| formula | system | method | remark | ruthenium 3d5/2 electron binding energy below the Fermi level after calibration against a single experimental peak [eV] | binding energy offset of the ruthenium 3d5/2 photoemission peak from the substrate's own peak [eV] |
|---|---|---|---|---|---|
| bare Ru(0001) | surface Ru atom (bonded to H and 9 Ru, and to Si of the adsorbate; 0.1 Å above the adsorbate-free surface's top heavy atom) beside reacted SiH2 (split into SiH (on Ru) and H (on Ru)), coverage 0.99 per nm² | PBEsol ΔSCF on r2SCAN+rVV10 geometries | its lab check passed, but had no case like this; other products may be lower | 279.65 | -0.35 |